First-principles data

Q: What does mBEEF give for a bismuth substitutional on tellurium in Cu$_3$NiTe$_4$ (space group #215) (site fraction 1/16) (remark: doubtful: it includes the strain energy of another functional's geometry)?
A: The substitution energy is 0.68 eV.

Task: estimate the PET-MAD-S 1.6 (machine-learned potential) result for Cs$_2$AgBiI$_5$Br (space group #107).
Answer: modulus of rigidity (Hill average) 8.14 GPa, Hill-averaged Young's modulus 21.48 GPa, max. Γ phonon freq. (computed cell) 136.3 cm-1, ν (Hill average) 0.319, polycrystalline longitudinal sound velocity 2.470 km s⁻¹ and polycrystalline transverse sound velocity 1.274 km s⁻¹